Calculated properties

- amorphous Si3N4 with 4.3 NH2 and 4.3 NH per nm², (cyclopentadienyl)trimethoxohafnium adsorbed on a full inhibitor layer of acetylacetone (enol) (bound by Hacac + NH2* → C5H7O2* + NH3; 3.4 per nm²), 1.16 nm² cell, gas at 10 Pa: transition-state theory on HSE06-D3(BJ)//r2SCAN+rVV10 (remark: not checked against measurements; one patch of a glass that a learned potential made; the slab has a lower form; with estimated vibrations) log10 θ_mol,eq (fractional, non-reactive) at 250 °C -6.9
- gaseous Ni(vtms)(CO)2, name: dicarbonyl(vinyltrimethylsilane)nickel: B2GP-PLYP-D3(BJ)//ωB97X-D3(BJ) (remark: not checked against measurements) EA_v -0.02 eV, adiabatic electron affinity (AEA) 0.30 eV, VDE of the anion 0.55 eV
- Al(CH3) on Ru(10-15): rev-vdW-DF2 (remark: this method missed its lab check) formation energy E_f with respect to solid aluminum and gaseous CH4 and H2 -1.69 eV
- interstitial O in amorphous InGaZnO4 of low density (5.24 g/cm³), at a site where it rests at charge 0 as a peroxide ion, with O bonded to Ga at 1.93 Å, In at 2.14 Å, and O bonded to In at 2.24 Å, Zn at 2.31 Å, In at 2.31 Å: HSE06 (remark: a learned potential made the glass; not checked against measurements, and a related check on crystals missed; one site in one model) ε(0/2−) − Ev 1.66 eV
- gas-phase reaction ZnCp2 + H2O → ZnCp(OH) + CpH: r2SCAN-D4//PBE0-D3(BJ) (remark: not checked against measurements) reaction enthalpy ΔHr at T = 298 K 15.9 kJ mol⁻¹
- amorphous oxide with a metal composition of In:Ga:Zn = 4:2:3, In atom (bonded to 5 O at 2.05 to 2.25 Å), defect-free, melt-quenched sample 1: r2SCAN (remark: such values missed their lab check, which had only other elements; a learned potential made the glass) ¹¹⁵In NMR quadrupolar coupling parameter C_Q -218 MHz, quadrupolar asymmetry parameter ηQ 0.47
- isolated neutral Ba–Au diatomic system, lowest electronic state found, relative to the separated-atom limit: scalar-relativistic MP2 (remark: not checked against measurements) E_int at R = 1 Å 356.3 eV, E_int at R = 1.1 Å 225.0 eV, E_int at R = 1.2 Å 143.5 eV, E_int at R = 1.3 Å 92.33 eV, E_int at R = 1.4 Å 59.70 eV, E_int at R = 1.5 Å 38.55 eV
- thermal ALD of IrAl on Al/Ir-terminated IrAl(110) from Ir(acac)3, then Al(CH3)2Cl, then H2, doses: 10 Pa for 2 s then 100 Pa for 10 s then 100 Pa for 10 s, with 5 s purges, acac: acetylacetonate: a mean-field microkinetic model on r2SCAN+rVV10//rev-vdW-DF2 (worse than guessing on published processes) (remark: this model missed its lab check; the model has no sink for the precursor's carbon, so any that stays limits growth; some by-products' volatility is assumed; saturation is unsure, as dense layers rebuild the surface; no growth of IrAl, with solid Al2O3 favoured; that may be false, as this functional puts deposition too far uphill) net areal density of Al atoms added per cycle at 100 °C 0.00 atoms/nm², net areal density of Ir atoms added per cycle at 100 °C 0.00 atoms/nm²
- single In atom on freestanding pristine monolayer MoTe2 in the 1H phase: rev-vdW-DF2 on r2SCAN+rVV10 geometries (remark: not checked against measurements) penetration barrier through the sheet from the landing site 3.19 eV
- an extra Mo atom in hydrogenated amorphous silicon, with 10% H, charge 0, mean over cells' lowest sites: PBEsol on r2SCAN geometries (remark: not checked against measurements; a learned potential made the glass; the glass settled further in some cells; this method may prefer other sites) insertion energy relative to bulk Mo 0.39 eV, E_sol (ref. free Mo atom) -6.73 eV
- amorphous HfO2 with 6.7 OH per nm², then modified (OH replaced by F: 0.8 per nm²), recoil ejection of F from the surface, outermost F atom with 1 F-Hf bond to the surface, recoil along the outward surface normal, 1.19 nm² cell, 0 K: r2SCAN molecular dynamics (remark: not checked against measurements; a learned potential made the glass) estimated final outward KE of ejected F following a recoil of 8.827 eV 0.62 eV, estimated final outward KE of ejected F following a recoil of 10.67 eV 2.44 eV
- amorphous gallium-zinc oxide (5:1 Ga:Zn), O atom (bonded to 2 Ga and 1 Zn; 3.12 Å from the defect) at interstitial H (charge +1; as a hydroxyl; nearest metals Zn at 2.4 Å, Ga at 2.6 Å, Ga at 2.6 Å, Zn at 2.8 Å and Zn at 2.8 Å): r2SCAN (remark: not checked against measurements; a learned potential made the glass; without the cell's charged background, about 0.2 eV higher per unit of positive charge; with the core hole its sign may differ) O 1s binding energy shift in the initial-state approximation, relative to the O mean in the pristine film -0.36 eV, O 1s binding energy shift in the initial-state approximation, relative to the same atom without the defect 0.10 eV
- N dangling bond (back-bonded to two Si atoms) with added H near the Si3N4/Si(001) interface, at a depth of 0.1 Å in the Si from interface 2: HSE06 (remark: one site in one model; a lower structure may be missing; this method missed its lab check) dissociation energy for release of a free H atom, defect charge q = 0 in both initial and final states 4.21 eV, H binding energy with respect to the isolated atom, Fermi energy at the valence-band edge of Si (positive if binding is favourable) 4.21 eV, binding energy relative to an isolated H atom with the Fermi level at Si midgap (positive = bound) 3.75 eV, H binding energy with respect to the isolated atom, Fermi energy at the conduction-band edge of Si (positive if binding is favourable) 3.19 eV
- isolated neutral Al–Hf diatomic system, energies in the center-of-mass system, collision at zero impact parameter, lowest state found: scalar-relativistic Hartree-Fock (remark: not checked against measurements; lacks spin-orbit coupling, which matters here) distance of closest approach r0 at E = 1 eV 2.156 Å, distance of closest approach r0 at E = 3 eV 1.962 Å, distance of closest approach r0 at E = 10 eV 1.642 Å, distance of closest approach r0 at E = 30 eV 1.340 Å, distance of closest approach r0 at E = 100 eV 1.039 Å
- reaction Cu(hfac)2* → Cu(hfac)* + hfac* on Al-terminated θ-CuAl2(001) precovered with 2.7 CH3 per nm², 1.83 nm² cell, hfac: hexafluoroacetylacetonate: r2SCAN+rVV10//rev-vdW-DF2 (remark: the same calculation in rev-vdW-DF2 missed its lab check on clean surfaces' barriers; the saddle has no imaginary mode on a rigid slab; the surface itself rearranges) ETS relative to the gas-phase reactant -6.29 eV, ΔETS relative to the clean surface (gas-phase reference for both) -0.33 eV
- N2O adsorbed on Si(111) with monolayer CH3 termination of the top Si atoms, coverage 0.87 per nm², reacted: CH3N2O (with CH3 from the surface, on Si): RPBE-D3//r2SCAN+rVV10 (remark: not checked against measurements; other products may be lower) reactive adsorption energy from the gas (negative if exothermic) -0.08 eV
- α-Al2O3 (R-3c), Os on Al's site, net spin 2 μB at charge +3 and 3 μB at charge +2: r2SCAN (remark: one charge would lose its carrier to a band) total mass-weighted distortion ΔQ (+3/+2) 0.98 amu^½ Å, peak atomic displacement for the +3/+2 charge-state pair 0.08 Å
- gaseous CCl2I, name: dichloroiodomethyl radical: CCSD(T)//ωB97X-D3(BJ) adiabatic ionization energy (AIE) 7.81 eV
- SiO2(101) (α-cristobalite, OSiMe3: 2.4 nm⁻², OH: 2.4 nm⁻²), C atom (bonded to 2 H, C and Al; C-C 1.53 Å, C-Al 1.98 Å) of intact adsorbed AlEt3, areal coverage of 0.61 per square nanometer: HSE06 ΔSCF on r2SCAN+rVV10 geometries (remark: its lab check passed, but had no case like this; one of several forms of this termination) C 1s BE (vs. E_vac of the adsorbate-free surface, one-point calibration to experiment) 287.91 eV
- Pd2Si (P-62m), free-standing 0.56 nm diameter [0001] nanowire, 6 atoms per repeat, as Pd4Si2, 300 K, current along the wire: PBEsol + non-self-consistent spin-orbit coupling on rescaled r2SCAN geometries (remark: not checked against measurements; partly reconstructed from the ideal cut) ballistic conductance for a Fermi level shift of -0.2 eV 3.99 G₀, ballistic conductance for a Fermi level shift of -0.1 eV 4.02 G₀, ballistic conductance for a Fermi level shift of +0.1 eV 4.98 G₀, ballistic conductance for a Fermi level shift of +0.2 eV 5.08 G₀
- Rh(111) with 1.0 F per nm² on its terrace, etch step *RhF + *F → RhF2(g) (the Rh is an adatom, and takes F from the terrace), 0.99 nm² cell: r2SCAN+rVV10 (remark: r2SCAN+rVV10's magnetism here may be an artefact; the open-shell product is less sure) ZPE correction to the reaction energy with products fully separated -0.02 eV
- amorphous indium-zinc oxide (1:1 In:Zn), O atom (neighbours Zn at 2.14 Å (which has 4 O), In at 2.22 Å (5 O), In at 2.26 Å (6 O), In at 2.28 Å (6 O); 3.08 Å from the defect) at an O vacancy (charge +1; the missing O was bonded to 4 In; nearest metals In at 1.9 Å, In at 2.2 Å, In at 2.7 Å, In at 2.7 Å and Zn at 3.1 Å): LAK on r2SCAN geometries (remark: a learned potential made the glass; it may ionize in a larger cell; this form is never the stable one in HSE06) s-channel spin population in the atom's projector augmented-wave sphere 0.005 electrons, atomic p spin population (PAW sphere) 0.050 electrons
- MoPt (Pmma), (111) top surface, current in that plane and perpendicular to [1-10], single crystal with fully diffuse surfaces: r2SCAN + a Boltzmann size-effect model (remark: not checked against measurements; its bulk resistivity comes from a calculation that missed its lab check) electrical resistivity as a 5 nm thin film at 295 K 49.9 μΩ cm, electrical resistivity as a 10 nm thin film at 295 K 39.7 μΩ cm, electrical resistivity as a 20 nm thin film at 295 K 34.3 μΩ cm
- the gas-phase dissociative ionization e⁻ + SiI(NMe2)2 → SiI(NMe2)⁺ + NMe2 + 2 e⁻: B2GP-PLYP-D3(BJ)//ωB97X-D3(BJ) (remark: not checked against measurements) reaction threshold energy from thermochemistry at 0 K 10.17 eV